Calculated properties

compound; case; theory; remark; result
hydroxylated α-Al2O3(0001), with 15.3 bridging OH per nm²; "Al atom (in AlHO; bonded to O, and to 3 O of the surface) of the adsorbed product of the step (O)2AlCl* + H2O → (O)2Al(OH)* + HCl (earlier: AlCl3 monomer binds at O-H and loses Cl as HCl, then the grafted group loses Cl as HCl to another O-H), coverage 0.73 per nm²"; r²SCAN on r²SCAN+rVV10 geometries; the product may have lower forms; "Bader charge of Al (ground state) 2.48 e; Bader charge of Al (with the core hole, counting its charge) 2.98 e; adsorbate's gain of Bader electrons with the core hole (which overstates the charge transfer) 0.37"
bare Cu(111) surface; "C atom (bonded to H, 2 C and Sc; one of 10 alike) of intact adsorbed ScCp3, adsorption density 1.14 nm⁻²"; PBEsol ΔSCF on r²SCAN+rVV10 geometries; "not checked against measurements; partly dissociated, with a bond stretched by over 18%; a charge-transfer final state, so the main line may lie higher"; core-level C 1s binding-energy shift (relative to C bonded to H, 2 C and Sc in gaseous ScCp3, after adding the adsorbate-free surface's work function) 0.03 eV